Crystal & Space group & System & lab value & Functional & Remark & Result \\
\hline
orthorhombic Ag$_{2}$GeSTe$_{2}$ & Cmc2$_{1}$ & - & - & B1WC & - & strong optical absorption onset E$_{onset}$ at 10 μm⁻¹ 1.352 eV; reflectance at 589 nm 30.24 %; RI at 589 nm 3.062; optical constant k at λ = 589 nm 1.028; RI at 193 nm 1.852; optical constant k at λ = 193 nm 1.837 \\
triclinic SnTeS$_{4}$ & P1 & - & - & PBE0 & - & theoretical E$_{gap}$ 2.44 eV \\
monoclinic In$_{2}$Si$_{2}$S$_{5}$O & Cm & - & - & SevenNet-l3i5 (machine-learned potential) & without LO-TO splitting & highest phonon wavenumber at q = 0 (without LO–TO splitting) 773 1/cm \\
trigonal PoPBr & P3m1 & - & - & vdW-DF-cx & - & Voigt–Reuss–Hill shear modulus 25.74 GPa; aggregate Young's modulus Y (VRH) 65.59 GPa; C$_{11}$ 92.90 GPa; C$_{12}$ 26.45 GPa; C$_{13}$ 35.08 GPa; C$_{33}$ 61.70 GPa \\
tetragonal RhPdIn$_{2}$ & P4/mmm & initial symmetry P4/mmm, configuration 2 & - & PET-OMat-S (machine-learned potential) & - & C$_{44}$ 57.55 GPa; ΔE relative to P4/mmm (form 1) -7.01 meV per atom; ν$_{H}$ 0.370; longitudinal acoustic velocity (polycrystalline average) 4.080 km/s; speed of sound (shear waves, polycrystal) 1.853 km/s; Debye temperature from elastic constants 239.5 K \\
rhombohedral Zn$_{2}$In$_{2}$S$_{5}$ & R3m & - & band gap = 2.62 eV (IIIa, 300 K, direct, E perpendicular to c, reflection) & rev-vdW-DF2 & doubtful: the gap is so narrow that the bands may be crossed or inverted & theoretical E$_{gap}$ 0.04 eV \\
orthorhombic Na$_{2}$ZnBr$_{4}$ & Cmmm & +2% isotropic strain within the (001) plane & - & HSEsol & - & theoretical E$_{gap}$ 4.32 eV \\
CsZn4P3 & R-3m & - & - & HSE06 & - & theoretical E$_{gap}$ 0.97 eV \\
Mo3CAs & Cmcm & - & - & N12 & - & mean density of states in a window of roughly ±0.2 eV centred on E$_{F}$ 0.734 states/eV per atom \\
GdCoIn5 & P4/mmm & - & - & GGA-PBEsol & - & speed of sound (shear waves, polycrystal) 2.205 km/s; Debye temperature from elastic constants 262.3 K \\
tetragonal FeCoPd$_{6}$ & P4/mmm & - & - & HSE06 & - & theoretical E$_{gap}$ 0.00 eV \\
CdSiP$_{2}$ chalcopyrite & - & - & formation enthalpy = -108.8 kJ/mol & LDA & doubtful: it includes the strain energy of another functional's geometry & heat of formation -0.20 eV atom⁻¹ \\
tetragonal Mo$_{3}$Si$_{2}$ & P4/mbm & - & - & HSE06 & - & volume 14.0 A^3/atom \\
C6H8N2O2 & P21/c & - & - & HISS & - & theoretical E$_{gap}$ 3.44 eV \\
orthorhombic LaCoIr & Imma & under 20 GPa pressure & - & r²SCAN & - & mean density of states in a window of roughly ±0.2 eV centred on E$_{F}$ 0.754 states/eV per atom \\
monoclinic C$_{6}$H$_{4}$BClF$_{3}$NO$_{2}$ & C2/c & - & - & LDA & - & theoretical direct gap E$_{g}$,dir 3.839 eV \\
Na₂TlPSe₄ & No. 121 & using the Na₂TlPS₄ cell parameters & - & HSE06 & - & theoretical direct gap E$_{g}$,dir 2.768 eV; hole effective mass (harmonic mean over directions) 0.513 m_e \\
trigonal GeSi$_{3}$C$_{3}$Sn & P3m1 & - & - & GGA-PBEsol & - & theoretical E$_{gap}$ 0.00 eV \\
tetragonal Ti$_{2}$TaFe & P4/mmm & - & - & MACE-MPA-0 (machine-learned potential) & - & heat of formation -0.14 eV atom⁻¹ \\
cubic IrRh$_{3}$ & Pm-3m & - & - & GGA-PBEsol & - & volume 13.7 A^3/atom \\
TiTaNiCu2 & P4/nmm & - & - & r²SCAN & - & volume 13.6 A^3/atom \\
cubic PtIn$_{4}$ & Im-3m & - & - & GGA-PBEsol & - & heat of formation -0.09 eV atom⁻¹ \\
orthorhombic MgZrPd$_{2}$ & Cmmm & (100) plane strained biaxially by +4.5%, remaining dimensions unchanged & - & r²SCAN & - & mean density of states in a window of roughly ±0.2 eV centred on E$_{F}$ 0.641 states/eV per atom; strain energy per atom 40.56 meV per atom; mean in-plane stress σ$_{∥}$ (positive = tensile) 7.964 GPa \\
monoclinic C$_{16}$H$_{10}$ZnN$_{4}$S$_{4}$ & C2 & +1% isotropic strain within the (010) plane & - & HSE06+D3(BJ) & doubtful: the result may have an error that comes from the set-up or the analysis & effective mass of electrons 2.73 m_e \\